DFT results

At the PBEsol level, a neutral I vacancy in Cs2SnI6 [Fm-3m] (36-atom cell, from the pure elements) shows a defect formation enthalpy ΔHf of 0.72 eV. According to LDA, a neutral Pt vacancy (next to 2 Pt, 5 Si and 3 V) in VPt2Si3 [Pmc21] (24-atom cell, from the pure elements) has a defect formation enthalpy ΔHf of 2.83 eV. At the LDA level, S_Te (q = 0) (site 2 of 2) in Ga4Te2SeS [No. 156] (32-atom simulation cell, with respect to the elemental phases) (remark: doubtful: it includes the strain energy of another functional's geometry) shows a defect formation enthalpy ΔHf of -0.80 eV. According to PBE+D3(BJ), V_Ga (q = 0) (site 1 of 8) in Ga2TeSe [No. 156] (48-atom simulation cell, with respect to the elemental phases) has a defect formation enthalpy ΔHf of 2.71 eV. At the MACE-MPA-0 (machine-learned potential) level, V_Co (q = 0) in Co2ZrSi2 [No. 139] (25-atom simulation cell, with respect to the elemental phases) shows a defect formation enthalpy ΔHf of 1.68 eV. According to PET-MAD-S 1.6 (machine-learned potential), V_Si (q = 0) (site 4 of 5) in GeSi5C5Sn [No. 8] (36-atom simulation cell, with respect to the elemental phases) has a defect formation enthalpy ΔHf of 0.60 eV. According to LAK, a neutral Pt vacancy in SnPtS2Se2 [P3m1] (24-atom cell, from the pure elements) (remark: doubtful: it includes the strain energy of another functional's geometry) has a defect formation enthalpy ΔHf of 3.64 eV. According to PET-OMAD-S (machine-learned potential), V_Sc (q = 0) (site 2 of 3) in YSc5N6 [No. 164] (36-atom simulation cell, with respect to the elemental phases) has a defect formation enthalpy ΔHf of 9.68 eV.